First-principles data

P substituting for Al at the coincidence interface of Al-terminated θ-CuAl2(001) with Ti(0001), substituting on the most open Al site, one solute atom per 1.08 nm², matched at 3:15 surface cells, rotated by 15°, Ti strained by 0.1% and -3.6%; DFT-r2SCAN (remark: not checked against measurements; an idealized interface, with no sites tried inside the Ti; the partner has distorted; may depend strongly on the coverage; the host has moments that may be an artifact; the interface was relaxed in a higher electronic state; the solute relaxes over 1 Å off that site); E_seg vs. substitutional solute in bulk CuAl2 (E_seg < 0: segregation favored): -1.44 eV
α-cristobalite SiO2(101) surface with 4.9 single silanol groups/nm², reaction Ta-O-H* + GaMe3 → Ta-O-GaMe2* + CH4 (next cycle's ligand exchange; following O-H* + TaCl5 → O-TaCl4* + HCl and then O-TaCl4* + H2O → O-TaCl3(OH)* + HCl and then O-TaCl3(OH)* + H2O → O-TaCl2(OH)2* + HCl and then O-TaCl2(OH)2* + H2O → O-TaCl(OH)3* + HCl and then O-TaCl(OH)3* + H2O → O-Ta(OH)4* + HCl; the grafted Ta is bonded to one O and one OH of the surface), slab area 1.63 nm² per cell; transition-state theory on HSE06-D3(BJ)//r2SCAN+rVV10 (remark: r2SCAN+rVV10 missed its lab check on barriers; other bonds change too); log_10 r for barrier crossing from the gas phase (r in s⁻¹ per unoccupied site, p = 1 Torr, T = 100 °C): 2.5; log_10 r for barrier crossing from the gas phase (r in s⁻¹ per unoccupied site, p = 1 Torr, T = 200 °C): 1.9; log_10 r for barrier crossing from the gas phase (r in s⁻¹ per unoccupied site, p = 1 Torr, T = 300 °C): 1.5; log_10 r for barrier crossing from the gas phase (r in s⁻¹ per unoccupied site, p = 1 Torr, T = 400 °C): 1.2; decadic logarithm of the unimolecular rate constant (s⁻¹) for reaction of the adsorbed complex at 100 °C: 3.0; decadic logarithm of the unimolecular rate constant (s⁻¹) for reaction of the adsorbed complex at 200 °C: 5.0
boron nitride in P63mc, wurtzite phase, under pure shear stress on the (10-10) plane in the [-12-10] direction; DFT-r2SCAN; bond distance r_B–N (bond with the largest elongation, shear strain 0%): 1.561 Å; bond distance r_B–N (bond with the largest elongation, shear strain 1.4%): 1.568 Å; bond distance r_B–N (bond with the largest elongation, shear strain 3.5%): 1.579 Å; bond distance r_B–N (bond with the largest elongation, shear strain 7%): 1.599 Å; bond distance r_B–N (bond with the largest elongation, shear strain 10.5%): 1.621 Å; bond distance r_B–N (bond with the largest elongation, shear strain 14%): 1.645 Å
MgZnSe2 in P-4m2, platinum at an interstitial site (Pt_i), atomically ordered alloy, growth limit most favourable to defect formation, platinum chemical potential of -0.18 eV measured from the element; r2SCAN+rVV10 with HSE06 band edges (remark: a lower state may be missing; not checked against measurements); formation energy in the +2 charge state with the Fermi level at the valence band maximum: 0.88 eV; formation energy in the +1 charge state with the Fermi level at the valence band maximum: 1.30 eV; formation energy in the 0 charge state with the Fermi level at the valence band maximum: 1.97 eV; formation energy in the -1 charge state with the Fermi level at the valence band maximum: 5.15 eV; formation energy in the -2 charge state with the Fermi level at the valence band maximum: 8.01 eV; defect formation energy with E_F halfway between the VBM and CBM: 1.97 eV